Calculated properties

ωB97X-D3(BJ) run on the reactant complex of the gas-phase ligand exchange Hf(N(CH3)2)4 + Al(CH3)3 → Hf(N(CH3)2)3(CH3) + Al(N(CH3)2)(CH3)2, singlet finished: Hf-N distance (bond that the reaction breaks) = 2.31 Å, Hf-N Mayer bond order (bond that the reaction breaks) = 0.51, Al-C distance (bond that the reaction breaks) = 2.03 Å, Al-C Mayer bond order (bond that the reaction breaks) = 0.93, Hf-C distance (bond that the reaction forms) = 2.76 Å, Hf-C Mayer bond order (bond that the reaction forms) = 0.23
ωB97X-D3(BJ) run on gaseous Hf(NMe2)3(OAc)⁻, doublet, anion of: (acetato)tris(dimethylamido)hafnium (remark: the ion is at best metastable) finished: Hf-N distance (center to ligand) = 2.099 Å, shortest Hf-O distance (center to ligand) = 2.089 Å, longest Hf-O distance (center to ligand) = 2.102 Å, smallest N-Hf-N angle = 98 degrees, largest N-Hf-N angle = 111 degrees, smallest N-Hf-O angle = 87 degrees
B3LYP-D4/C-PCM run on the intermediate in the aqueous cleavage of the Hf-N bond of HfF3-NH2 (a cluster model of the oxidised surface of a nitride of Hf) by HF, 3 further explicit waters, etchant at 1 mol/L, a path on which the metal first binds the new group; at this point: with the bond whole and a new group other than water on the metal finished: Hf-N distance (bond to the leaving group) = 2.368 Å, Hf-O distance (new bond) = 2.222 Å, angle between the new bond and the bond to the leaving group = 85 degrees
ωB97X-D3(BJ) run on gas-phase protolysis Hf(N(CH3)2)3Cp + HCl → Hf(N(CH3)2)2CpCl + HN(CH3)2 finished: Hf-N distance (reacting bond in the first reactant) = 2.05 Å, Hf-N Mayer bond order (reacting bond in the first reactant) = 1.04, Hirshfeld charge on the Hf in the first reactant = 0.63 e, H-Cl distance (reacting bond in the second reactant) = 1.28 Å, H-Cl Mayer bond order (reacting bond in the second reactant) = 0.99